Computed values

r2SCAN gives MnAg2Au6Cu2 [C2/m] a magnetic moment of 0.40 μ_B/atom.

HSE06 predicts that CoAuAgSn2 [P3m1] has a magnetic moment of 0.22 μ_B/atom.

r2SCAN+rVV10 gives a (0001)-oriented surface of ilmenite-type sodium manganese trichloride (12.3 Å thick) a magnetic moment of 1.00 μ_B/atom.

PBEsol predicts that EuCoGe3 [I4mm] has a magnetic moment of 1.33 μ_B/atom.

LDA predicts that Fe2Ni12AlGa [I4/mmm] has a magnetic moment of 0.65 μ_B/atom.

r2SCAN+D3(BJ) predicts that an ultrathin sheet of Ti2VSn2S10 [C2/m] (2-layer) has a magnetic moment of 0.07 μ_B/atom.

PBEsol gives a (001)-oriented surface of rock-salt uranium monoarsenide (17.1 Å thick) a magnetic moment of 1.15 μ_B/atom.

PBEsol gives Ru3Co2Ni2 [R-3m] a magnetic moment of 0.33 μ_B/atom.

r2SCAN predicts that a (101) film of Fe8N (about 8 Å thick, with Co for the outermost Fe) has a magnetic moment of 2.28 μ_B/atom.

r2SCAN predicts that a (010)-oriented surface of europium dihydride (EuH2) [Pnma] (5.4 Å thick) has a magnetic moment of 2.33 μ_B/atom.

mBEEF predicts that Mo2W2ReS9Te [Cm] has a magnetic moment of 0.05 μ_B/atom.

HSE06 predicts that a (110)-oriented surface of Mn3Fe4 [C2/m] (11.4 Å thick) has a magnetic moment of 2.99 μ_B/atom.

PBEsol+SOC gives a (010)-oriented surface of TiFeSi [Pnma] (7.7 Å thick) a magnetic moment of 0.17 μ_B/atom.

PBEsol predicts that a (100)-oriented surface of PdNi4 [I4/mmm] (8.9 Å thick) has a magnetic moment of 0.62 μ_B/atom.

vdW-DF-C09 predicts that a (11-20)-oriented surface of Co3Ni [R-3m] (3.7 Å thick) has a magnetic moment of 1.52 μ_B/atom.

r2SCAN+rVV10 predicts that a (0001)-oriented surface of CrPt3 [P63/mmc] (6.7 Å thick) has a magnetic moment of 0.88 μ_B/atom.

LDA predicts that a film, in (001) orientation, of VMo (approx. thickness: 12 Å, orientation: {100} (parent cubic basis), substitution: Cr for outermost Mo) has a magnetic moment of 0.34 μ_B/atom.

r2SCAN gives Pt4Ni [I4/m] a magnetic moment of 0.51 μ_B/atom.

r2SCAN gives a (11-20)-oriented surface of V2SnO6 [P-31m] (4.9 Å thick) a magnetic moment of 0.00 μ_B/atom.

HSE12 gives a (001)-oriented surface of silver nickel oxide (AgNiO2) [C2/c] (9.9 Å thick) a magnetic moment of 0.25 μ_B/atom.

r2SCAN gives KReF6 [Fm-3m] a magnetic moment of 0.25 μ_B/atom.

r2SCAN gives RuCo3Ni2Cu2 [P-1] a magnetic moment of 1.06 μ_B/atom.

r2SCAN+D3(BJ) gives an ultrathin sheet of AgP2VS6 [P2/c] (2-layer) (remark: not the ground state) a magnetic moment of 0.20 μ_B/atom.

r2SCAN gives the (010) surface of Nb2VSe4 [C2/m] (8.6 Å film) (remark: not the ground state) a magnetic moment of 0.43 μ_B/atom.

HSE06 predicts that a (10-10)-oriented surface of Nb2Cu3Al [P63/mmc] (8.5 Å thick) has a magnetic moment of 0.07 μ_B/atom.

r2SCAN gives a (10-10)-oriented surface of Cu2FeAlO4 [P-3m1] (4.9 Å thick) a magnetic moment of 0.62 μ_B/atom.

HSE06 predicts that a (001)-oriented surface of Co2Pt3Ni4 [C2/m] (11.1 Å thick) (remark: doubtful: the run may have ended in a false, metastable or unconverged electronic or spin state) has a magnetic moment of 1.06 μ_B/atom.

MS-PBEl gives CoPt4Cu5 [P-1] a magnetic moment of 0.27 μ_B/atom.

PBEsol gives a (110)-oriented surface of MoCo2Al [Fm-3m] (8.2 Å thick) a magnetic moment of 0.24 μ_B/atom.

r2SCAN+rVV10 predicts that a (10-11)-oriented surface of VNi6Ge6 [P6/mmm] (11.3 Å thick) has a magnetic moment of 0.30 μ_B/atom.

PBEsol+SOC gives a (010)-oriented surface of FePt3Ni4 [Immm] (3.7 Å thick) a magnetic moment of 0.89 μ_B/atom.

HSE06 gives Fe8Sn [I4/mmm] a magnetic moment of 2.45 μ_B/atom.